Calculated properties

| Compound | Space group | Case | Theory | Remark | Result |
|---|---|---|---|---|---|
| CoMn₆Ni | P-6m2, No. 187 | 2/2 superlattice | PBEsol+DMFT | - | calculated energy gap 0.00 eV |
| damiaoite (In₂Pt) | - | - | HSE06 hybrid DFT | - | density of electronic states g(E) within roughly 0.4 eV on either side of the Fermi level 0.325 states/eV per atom |
| Au₂Ta₅V | P-4m2, No. 115 | - | DFT (PBEsol) | - | net magnetization 0.22 μ_B/atom |
| GeNa₄O₆Si | Cm, No. 8 | 1/1 superlattice | DFT-LDA | - | average volume per atom 12.8 A^3/atom |
| AgAuMg₄NiRh | R-3m, No. 166 | 2/2 superlattice | PET-OMat-S (machine-learned potential) | - | enthalpy of formation -0.36 eV atom⁻¹ |
| MgPbBi2 | P4/mmm | - | MS-B86bl | - | density of electronic states g(E) within roughly 0.4 eV on either side of the Fermi level 0.511 states/eV per atom |
| La2FeIrPd2Sb4 | P4mm | 1 + 1 superlattice | MACE-MPA-0 (machine-learned potential) | - | elastic-constant Debye temperature TD 191.4 K |
| TiNbIr2SiGe | P3m1 | 1 + 1 superlattice | r2SCAN meta-GGA | - | density ρ 11.64 g cm⁻³; mean nearest-neighbour distance 2.567 Å; cell length a 4.239 Å; unit cell dimension c 5.740 Å; Ti–neighbour distance averaged over the 14 closest atoms 2.816 Å; Nb–neighbour distance averaged over the 14 closest atoms 2.870 Å |
| F₂Ir₂SeTe | P3m1, No. 156 | 1/1 superlattice | r2SCAN meta-GGA | - | calculated energy gap 1.28 eV |
| LiNaS₄Sc₂ | P3m1, No. 156 | 3/3 superlattice | r2SCAN meta-GGA | - | average volume per atom 19.3 A^3/atom |
| BaGa₃Si | I4mm, No. 107 | - | PET-MAD-S 1.6 (machine-learned potential) | - | enthalpy of formation -0.43 eV atom⁻¹ |
| O₂SiSnSr₆ | P4/mmm, No. 123 | 2/2 superlattice | r2SCAN meta-GGA | - | enthalpy of formation -1.58 eV atom⁻¹ |
| Ag₂CdGaInZn | Pm, No. 6 | 2/2 superlattice | MACE-MPA-0 (machine-learned potential) | doubtful: the cells may differ in a second way, such as a distortion that only some of them made, so their differences needn't come from the stated change | enthalpy of formation 0.01 eV atom⁻¹ |
| LiAgP2 | Cc | - | DFT (PBEsol) | - | density ρ 4.312 g cm⁻³; mean nearest-neighbour distance 2.343 Å; cell length a 6.822 Å; b-axis length 8.881 Å; unit cell dimension c 5.406 Å; conventional-cell β 123.8 deg |
| As₂Pt₂Yb | Fmmm, No. 69 | - | HSEsol | - | calculated energy gap 0.00 eV |
| Ru3As2 | P-3m1 | - | DFT-LDA | - | average volume per atom 14.7 A^3/atom |